First-principles data

* zinc-blende CdTe in F-43m, P on Te's site next to a vacancy of Te, in the lowest form on its migration path: DFT (PBEsol) (remark: not checked against measurements) lowest principal value of the elastic dipole (positive if it expands the crystal) (charge +1, Fermi level at the valence band top) 2.3 eV, middle principal value of the elastic dipole (positive if it expands the crystal) (charge +1, Fermi level at the valence band top) 2.4 eV, highest principal value of the elastic dipole (positive if it expands the crystal) (charge +1, Fermi level at the valence band top) 2.9 eV
* oxygen interstitial (O_i) in amorphous In-Ga oxide with In:Ga = 3:1, at a site where it rests at charge 0 as a peroxide ion, with O bonded to In at 2.16 Å, In at 2.25 Å, In at 2.45 Å, and O bonded to Ga at 2.01 Å, In at 2.10 Å, Fermi level at the conduction band minimum, against ½O2: r2SCAN meta-GGA (remark: a learned potential made the glass; not checked against measurements, and a related check on crystals missed; one site in one model) formation energy (charge -2) -0.54 eV
* near-interface O vacancy in a-SiO2/β-Ga2O3(010), site 3.7 Å inside β-Ga2O3, measured from interface 1, coordinated by 3 Ga: HSE06 hybrid DFT (remark: one site in one model; this method missed its lab check) effective correlation energy U (charge +1) -0.52 eV
* hafnon (HfSiO4), substitutional manganese on the hafnium site, charge +1, spin 2, about Cs symmetry, nucleus: Si with 4 O at 1.57 to 1.66 Å, 3.52 Å from the atom with the most spin: PBEsol on HSE06 geometries (remark: the ground state is unsure) net spin on the atom (in its Voronoi cell) -0.010 electrons